At the rev-vdW-DF2//r2SCAN+rVV10 level, (cyclopentadienyl)tris(dimethylamido)hafnium adsorbed on a full inhibitor layer of 2,2,6,6-tetramethyl-3,5-heptanedione (enol) (bound by Hthd → C11H19O2* + ½ H2; 1.9 per nm²), less one molecule per cell, on bare Ru(0001) (1.57 nm² cell) (remark: not checked against measurements) shows a molecular adsorption energy (negative if bound) of -1.85 eV.
At the ωB97M-V//r2SCAN+rVV10 level, RuO4 adsorbed on a full inhibitor layer of butylphosphonic acid (bound by BuPO3H2 + OH* → PC4H10O3* + H2O; 0.7 per nm²) on methylated amorphous SiO$_{2}$ with 2.8 Si-CH$_{3}$/nm² and 1.4 OH/nm² (model of SiOCH) (1.45 nm² periodic slab model) (remark: not checked against measurements; one patch of a glass that a learned potential made; the slab may have a lower form) shows a molecular adsorption energy (negative if bound) of -0.40 eV.
According to r2SCAN+rVV10, HfCl4 adsorbed on a full inhibitor layer of benzaldehyde (bound by benzaldehyde → C7H5O* + ½ H2; 2.0 per nm²) on W(110) (clean surface) (1.48 nm² periodic slab model) (remark: not checked against measurements; the inhibitors move aside, over an unknown barrier) has a molecular adsorption energy (negative if bound) of -1.62 eV.
At the r2SCAN+rVV10 level, (cyclopentadienyl)tris(dimethylamido)hafnium adsorbed on a full inhibitor layer of hexanethiol (bound by HexSH + OH* → C6H13S* + H2O; 4.2 per nm²) on OH-terminated amorphous HfO$_{2}$ (6.7 OH nm⁻²) (1.19 nm² periodic slab model) (remark: not checked against measurements; one patch of a glass that a learned potential made) shows a molecular adsorption energy (negative if bound) of -0.69 eV.